DFT results

| compound | space group | case | experiment | functional | remark | result |
|---|---|---|---|---|---|---|
| face-centered cubic rhodium | - | - | melting point 1964 °C (fcc) | DFT-PBEsol | - | density of states within about 0.2 eV of the Fermi level 1.258 states/eV per atom; mean Fermi velocity 6.248 10⁵ m/s; melting point 2197 K |
| cubic lutetium dihydride | - | -1% (001) biaxial strain | - | DFT-r2SCAN | - | density of states within about 0.2 eV of the Fermi level 0.181 states/eV per atom; mean Fermi velocity 7.693 10⁵ m/s; energy relative to the unstrained cell 1.573 meV/atom; mean in-plane stress, positive in tension -1.649 GPa |
| Hf₃W₃Ga₂ | R32, #155 | +0.5% (0001) biaxial strain | - | LAK | - | density of states within about 0.2 eV of the Fermi level 0.868 states/eV per atom |
| HfZrNiP | P2₁/m, #11 | - | - | DFT-PBEsol | - | density of states within about 0.2 eV of the Fermi level 0.724 states/eV per atom |
| B1 tantalum carbide | - | - | - | PBE+SOC | - | density of states within about 0.2 eV of the Fermi level 0.325 states/eV per atom; mean Fermi velocity 9.298 10⁵ m/s |
| YNi2Ge2 | I4/mmm | - | - | DFT-PBE | - | density of states within about 0.2 eV of the Fermi level 0.677 states/eV per atom |
| Ru₂Ge | P6₃/mmc, #194 | under 4.5 GPa pressure | - | DFT-PBEsol | - | density of states within about 0.2 eV of the Fermi level 1.353 states/eV per atom; spin polarisation near the Fermi level -31.27 %; largest spin moment on one atom 0.569 μB |
| Ba2PdO3 | Immm | - | - | DFT (LDA) | doubtful | density of states within about 0.2 eV of the Fermi level 0.153 states/eV per atom |
| BAlSb₂ | R3m, #160 | - | - | DFT-PBE | doubtful | density of states within about 0.2 eV of the Fermi level 0.048 states/eV per atom |
| NiAs-type titanium monosulfide | - | +2.25% (0001) biaxial strain | - | DFT-PBEsol | - | density of states within about 0.2 eV of the Fermi level 0.694 states/eV per atom; mean Fermi velocity 2.775 10⁵ m/s; energy relative to the unstrained cell 10.05 meV/atom; mean in-plane stress, positive in tension 4.982 GPa |
| LiCuH₂ | P4/mmm, #123 | - | - | DFT-PBEsol | - | density of states within about 0.2 eV of the Fermi level 0.119 states/eV per atom |
| TaWAs₂Cl₂ | P-6m2, #187 | under 6 GPa pressure | - | PBE+D3(BJ) | - | density of states within about 0.2 eV of the Fermi level 0.487 states/eV per atom |
| Al₂Ga₂N₃As | P3m1, #156 | - | - | DFT (LDA) | - | density of states within about 0.2 eV of the Fermi level 0.144 states/eV per atom |
| LiCo₃O₄ | Cmmm, #65 | under 20 GPa pressure | - | DFT-PBE | - | density of states within about 0.2 eV of the Fermi level 0.518 states/eV per atom; spin polarisation near the Fermi level -29.29 %; largest spin moment on one atom 1.380 μB |
| Au₂Cl₃ | R-3c, #167 | - | - | rSCAN | - | density of states within about 0.2 eV of the Fermi level 0.850 states/eV per atom |
| BC8 germanium | - | - | - | WC | - | density of states within about 0.2 eV of the Fermi level 0.206 states/eV per atom |
| Mn₅NiSnGe | Amm2, #38 | under uniaxial strain of -1% in the [001] direction | - | DFT-r2SCAN | - | density of states within about 0.2 eV of the Fermi level 0.717 states/eV per atom; spin polarisation near the Fermi level -33.25 %; largest spin moment on one atom 3.243 μB |
| TaNbVC₂ | R3m, #160 | - | - | DFT (LDA) | - | density of states within about 0.2 eV of the Fermi level 0.401 states/eV per atom |
| CuZr | Cm, #8 | - | - | DFT-PBE | - | density of states within about 0.2 eV of the Fermi level 1.037 states/eV per atom |
| InCu₂AuSn₂ | I4mm, #107 | - | - | DFT-PBEsol | - | density of states within about 0.2 eV of the Fermi level 0.378 states/eV per atom |
| SnSSe | R3m, #160 | - | - | DFT (LDA) | - | density of states within about 0.2 eV of the Fermi level 0.326 states/eV per atom; mean Fermi velocity 6.494 10⁵ m/s |
| LaAg2 | Imma | - | - | DFT-PBE | - | density of states within about 0.2 eV of the Fermi level 0.805 states/eV per atom |
| Fe2CoPd | R-3m | on the lattice of Fe2CoNi | - | DFT-PBEsol | - | density of states within about 0.2 eV of the Fermi level 1.416 states/eV per atom; mean Fermi velocity 2.545 10⁵ m/s; largest spin moment on one atom 2.092 μB; Drude plasma energy (mean over directions) 6.007 eV; Drude plasma energy (in the basal plane) 6.354 eV; Drude plasma energy (along c) 5.242 eV |
| TiTa₂CN₂ | P-3m1, #164 | - | - | DFT-PBE | - | density of states within about 0.2 eV of the Fermi level 0.402 states/eV per atom |
| MnPTe₃ | C2/m, #12 | - | - | rev-vdW-DF2 | - | density of states within about 0.2 eV of the Fermi level 0.441 states/eV per atom; largest spin moment on one atom 2.456 μB |
| Li₃Ga | Fm-3m, #225 | under uniaxial strain of -0.5% in the [111] direction | - | DFT (LDA) | - | density of states within about 0.2 eV of the Fermi level 0.407 states/eV per atom; mean Fermi velocity 7.924 10⁵ m/s |
| molybdenum monocarbide | Cmcm, #63 | - | - | LAK | - | density of states within about 0.2 eV of the Fermi level 0.466 states/eV per atom; mean Fermi velocity 6.258 10⁵ m/s |
| ordered Hf₀.₂₅Zr₀.₇₅N | R-3m, #166 | - | - | DFT-PBEsol | - | density of states within about 0.2 eV of the Fermi level 0.297 states/eV per atom |
| WNbSe3Te | P3m1 | +1% biaxial strain in the (0001) plane | - | DFT (LDA) | - | density of states within about 0.2 eV of the Fermi level 0.512 states/eV per atom |
| SnCdSe2 | P4/mmm | +2.4% uniaxial strain along [001] | - | DFT-PBEsol | doubtful: the differences between the cells may be largely numerical noise or rounding | density of states within about 0.2 eV of the Fermi level 0.213 states/eV per atom |
| MoReSe₄ | Cm, #8 | under uniaxial strain of -1.2% in the [100] direction | - | SCAN | - | density of states within about 0.2 eV of the Fermi level 0.404 states/eV per atom |
| PbZnSTe | P4/mmm, #123 | under 1 GPa pressure | - | SCAN | - | density of states within about 0.2 eV of the Fermi level 0.305 states/eV per atom; mean Fermi velocity 5.810 10⁵ m/s |